Calculated properties

Compound & Space group & Case & Functional & Remark & Result \\
\hline
AlGa5P2As4 & P3m1 & - & MS0 & - & theoretical largest energy gap near the Fermi level 1.173 eV; theoretical HOMO-LUMO gap 1.173 eV \\
Ta-Mo compound Ta3Mo & Immm & - & HSE06 hybrid DFT & - & density of states within about 0.2 eV of the Fermi energy 0.741 states/eV per atom; ⟨v_F⟩ 5.540 10⁵ m/s \\
titanium vanadium nitride (Ti3VN4) & Cmmm & neutral vanadium vacancy, 32-site supercell, all Δμ = 0 relative to the elemental phases & DFT-LDA & doubtful: it includes the strain energy of another functional's geometry & formation energy E_f 2.59 eV \\
vanadium oxydifluoride (VOF2) & Imm2 & two-dimensional structure, 1-layer & HSE06+D3 & - & E_vac − E_VBM 9.05 eV \\
rubidium potassium magnesium hydride (RbKMgH4) & I4mm & - & DFT (PBEsol) & without LO-TO splitting & maximum zone-center phonon frequency (no LO-TO splitting) 1116 cm^-1 \\
MoCr & Cmmm & (010) surface, 6.4 Å film & DFT-LDA & - & net magnetic moment μ 0.00 Bohr magnetons per atom \\
Y-Rh-Pd-Zn compound YRhPdZn & F-43m & - & optB86b-vdW & - & density of states within about 0.2 eV of the Fermi energy 0.527 states/eV per atom; ⟨v_F⟩ 4.316 10⁵ m/s \\
Ta2Nb5V5 & P2/m & - & r2SCAN meta-GGA & - & theoretical E_gap 0.00 eV \\
Li-Ba-Sr-Bi compound Li2BaSrBi2 & P-3m1 & - & r2SCAN meta-GGA & - & cell volume per atom 31.5 Å³/atom \\
YRh2As2 & P4/nmm & neutral Rh interstitial, 30-atom cell & r2SCAN meta-GGA & - & density of states within about 0.4 eV of the Fermi energy 0.514 states/eV per atom \\
Ca-Rh-Pd compound Ca2RhPd & Fm-3m & neutral interstitial hydrogen atom, 32 atoms/cell & r2SCAN meta-GGA & - & largest displacement magnitude among host-lattice atoms 0.103 angstrom \\
yttrium iron silicide (YFe6Si6) & P6/mmm & (10-11) facet, film thickness 3.7 Å & DFT (PBEsol) & - & net magnetic moment μ 0.96 Bohr magnetons per atom \\